We ran HSE06 on interstitial O in amorphous InGaZnO4 (at a site where it rests at charge 0 as a peroxide ion, with O bonded to Ga at 2.04 Å, Zn at 2.16 Å, In at 2.27 Å, and O bonded to Ga at 2.06 Å, Ga at 2.15 Å, In at 2.42 Å) (remark: a learned potential made the glass; not checked against measurements, and a related check on crystals missed; a single hole may be bound too weakly; one site in one model) and found that its effective Hubbard correlation energy U of the defect is -0.55 eV. We ran HISS on a Si vacancy near the interface of SiO2 on the polar faces of 4H-SiC (model 4) (in 4H-SiC at a depth of 3.8 Å from its C-face (000-1) interface with SiO₂ (no. 2), 4 C in the site's first shell) (remark: one site in one model; the same calculation in HSE06 missed its lab check) and found that its defect effective U parameter centered on charge state -2 is 0.49 eV and its defect effective U parameter centered on charge state -3 is 0.50 eV.